amorphous In-Ga-O with In:Ga = 3:1, In atom (bonded to 6 O at 2.13 to 2.26 Å), melt-quench model no. 2, without defects / LAK on r²SCAN geometries (remark: such values missed their lab check, which had only other elements; a learned potential made the glass) / C_Q(¹¹⁵In): -174 MHz